NH3* decomposition to NH2* and H* on the (321) face of molybdenum carrying 1.8 acetylacetonate groups per square nanometer, 1.67 nm² cell, acac: acetylacetonate by r2SCAN+rVV10//rev-vdW-DF2 (remark: not checked against measurements; the layer has a lower arrangement that the search missed) => ΔE_rxn (species adsorbed separately) -1.66 eV
CCHC(a) → CHC(a) + C(a) on Rh(111) precovered with 6.0 × 10¹⁴ N atoms/cm², 1.01 nm² cell by rev-vdW-DF2 (remark: not checked against measurements; the layer has a lower arrangement that the search missed) => ΔE_rxn (species adsorbed separately) 0.75 eV
HCN* dissociation to CN* + H* at the (100) surface of iridium by rev-vdW-DF2 (remark: not checked against measurements) => ΔE_rxn (species adsorbed separately) 0.00 eV
the reaction ScCp3* → ScCp2* + (Cp)* on Sc/Si-terminated ScSi(010) (axes c < a < b) by optB88-vdW//rev-vdW-DF2 (remark: this method puts whole depositions too far uphill; an adsorbate's ring lies on the surface, and has nearly left its metal) => ΔE_rxn (species adsorbed separately) -1.05 eV
cleavage of AlCl4* into AlCl3* and Cl* on Al/Cu-terminated η2-CuAl(001) (setting with b shortest and a longest) by rev-vdW-DF2 (remark: this method puts whole depositions too far uphill) => ΔE_rxn (species adsorbed separately) -0.30 eV
anatase TiO2(101), fluorinated, with 5.2 terminal F and 5.2 bridging F nm⁻², etch step *TiF + *O + HF(g) + H2O(g) → *TiF-F + *O-H + H2O(g), where F is shared with Ti (HF splitting its H-F bond over TiF and O, with H2O as the proton's relay), at a site with one Ti that starts bonded to O at 1.86, O at 1.93, O at 1.93, O at 1.96, O at 2.00 and F at 1.98 Å, 1.16 nm² cell by RPBE//r2SCAN+rVV10 (remark: not checked against measurements; an adsorbed atom ends beneath the surface) => rxn energy (sep. reactants → sep. products, best site found) 1.13 eV
the reaction SiH4* → SiH3* + H* on Si-terminated CoSi2(111) precovered with 1.3 iPr-amd per nm², 1.49 nm² cell, iPr-amd: N,N'-diisopropylacetamidinate by r2SCAN+rVV10//rev-vdW-DF2 (remark: not checked against measurements) => ΔE_rxn (species adsorbed separately) -1.20 eV
reaction Cu(P(CH3)3)(acac)* → Cu(P(CH3)3)* + acac* on Al-terminated θ-CuAl2(001) precovered with 10.9 Al per nm², 1.83 nm² cell, acac: acetylacetonate by optB88-vdW//rev-vdW-DF2 (remark: this method puts whole depositions too far uphill; the surface itself rearranges; an adsorbed state may be short-lived; it may split as it lands; the layer rearranges into a higher form than its reference, and a lower one may exist) => ΔE_rxn (species adsorbed separately) -1.47 eV
reaction HfCpCl3* → HfCpCl2* + Cl* on Hf/N-terminated HfN(100) by rev-vdW-DF2 (remark: this method puts whole depositions too far uphill) => ΔE_rxn (species adsorbed separately) -0.01 eV
β-Si3N4(0001) with NH2 at 6.0 × 10¹⁴ cm⁻² and NH at 6.0 × 10¹⁴ cm⁻², reaction N-SiH(NMe2)2* + NH2 → N-SiH(NMe2)(NMeCH2)* + NH3 (hydrogen abstraction by a radical; following N-H* + SiH(NMe2)3 → N-SiH(NMe2)2* + HNMe2; the grafted Si is bonded to one NH of the surface), 1.50 nm² cell by HSE06-D3(BJ)//r2SCAN+rVV10 with a ωB97M-V cluster correction (remark: not checked against measurements) => reaction energy from separated reactants to separated products -0.75 eV, relative energy of the adsorbed product state before desorption (separated reactants = 0) -0.92 eV, energy required to desorb the gaseous product 0.17 eV
mono-F-terminated Si(100)-(2×1) (one F bonded to each dimer atom), etch step (*Si)2(*SiF)SiF + F(g) → (*Si)2SiF2 + *SiF• (F• breaking the Si-Si dimer bond), 1.18 nm² cell by rev-vdW-DF2//r2SCAN+rVV10 (remark: not checked against measurements) => reaction energy with the separated reactants as the zero of energy -4.14 eV
Ge(110) with one H bonded to every outermost Ge atom, etch step (*Ge)(*GeH)2GeBr + Br2(g) → (*Ge)(*GeH)GeBr2 + *GeHBr (Br2 breaking the Ge-Ge chain bond), 1.36 nm² cell by rev-vdW-DF2//r2SCAN+rVV10 (remark: not checked against measurements) => ΔE (separated reactants → product, best site) -0.18 eV
reaction AlH(Cp)* → Al(Cp)* + H* on Al-terminated Ni2Al3(10-11) by rev-vdW-DF2 (remark: this method puts whole depositions too far uphill) => ΔE_rxn (species adsorbed separately) -0.02 eV
elementary step CH3N(CH)CH* → CH3NCH* + CH* on RuAl(110) with mixed Al/Ru termination by rev-vdW-DF2 (remark: not checked against measurements) => ΔE_rxn (species adsorbed separately) -1.19 eV
OH-terminated α-cristobalite SiO2(101) with 4.9 OH nm⁻² as single silanols, reaction O-SiH(NMe2)(OH)* + H2O → O-SiH(OH)2* + HNMe2 (co-reactant's ligand exchange; following O-H* + SiH(NMe2)3 → O-SiH(NMe2)2* + HNMe2 and then O-SiH(NMe2)2* + H2O → O-SiH(NMe2)(OH)* + HNMe2; the grafted Si is bonded to one O of the surface), 1.63 nm² cell by HSE06-D3(BJ)//r2SCAN+rVV10 with a ωB97M-V cluster correction (remark: not checked against measurements; the by-product is still bonded) => relative energy of the adsorbed product state before desorption (separated reactants = 0) -0.27 eV, energy required to desorb the gaseous product 0.26 eV
bond cleavage in adsorbed SiCl3N(CH3)2 yielding SiCl2N(CH3)2* + Cl* on the Mo/Si termination of tetragonal MoSi2(110) by r2SCAN+rVV10//rev-vdW-DF2 (remark: not checked against measurements) => ΔE_rxn (species adsorbed separately) -0.84 eV
hydroxylated wurtzite-structure ZnO(10-10) slab with 3.0 on-top OH, 3.0 bridging OH and 3.0 H2O per nm², reaction O-H* + MgCp2 → O-Mg(C5H5)* + CpH (first ligand exchange), 1.34 nm² cell by rev-vdW-DF2//r2SCAN+rVV10 (remark: not checked against measurements) => energy change from the separated reactants to the separated products, at the energetically preferred site found -1.20 eV
reaction Al(CH3CH(CH2)CH3)2(iPr-amd)* → Al(CH3CH(CH2)CH3)2* + iPr-amd* on Al-terminated NiAl(100), iPr-amd: N,N'-diisopropylacetamidinate by RPBE//rev-vdW-DF2 (remark: this method puts whole depositions too far uphill) => ΔE_rxn (species adsorbed separately) -1.93 eV
decomposition of MoBr* to Mo* and Br* on the (110) surface of Mo3Si, Si-terminated and precovered with 14.8 Si per nm², 1.35 nm² cell by r2SCAN+rVV10//rev-vdW-DF2 (remark: this method puts whole depositions too far uphill; the surface itself rearranges; the layer has a lower arrangement that the search missed) => ΔE_rxn (species adsorbed separately) 0.92 eV
cyclo[CH2CH2CH2CHCH]* → cyclo[CH2CH2CHCHCH]* + H* on the Al-terminated D0_23-ZrAl3(110) surface by rev-vdW-DF2 (remark: not checked against measurements) => ΔE_rxn (species adsorbed separately) 0.15 eV